First-principles data

V3Zn2C in #213 by r2SCAN meta-GGA -> modulus of rigidity (G) 125 GPa, E 310 GPa, Poisson ratio (ν) 0.24, mass density 6.88 g/cm3, bulk modulus (K) 198 GPa, elastic anisotropy index Aᵁ 0.07
C17H13BrClNO in #2 by r²SCAN+rVV10 -> electron DOS effective mass 6.3 m_e, conduction band effective density of states Nc at 300 K 4e+20 per cm³, energy separation between the two lowest conduction bands 0.00 eV, hole mass 6.7 m_e, DOS effective mass m*_DOS (holes) 4.9 m_e, effective density of states in the valence band at 300 K 2.7e+20 per cm³
V6CrSi in #38 by r2SCAN meta-GGA -> imaginary part of the interband dielectric function at 3 eV 24, imaginary part of the interband dielectric function at 5 eV 10
SrNi3As2 in #12 by r2SCAN meta-GGA -> unscreened plasma frequency 2.85 eV, Fermi velocity vF (rms) 2.57 ×10⁵ m/s, ρ0 × λ 17.4 ×10⁻¹⁶ Ω m², minimum plasma frequency 2.11 eV, plasma frequency along the direction where it is highest 3.65 eV, product of bulk resistivity and mean free path (ρ0λ) along the optimal axis 12.2 ×10⁻¹⁶ Ω m²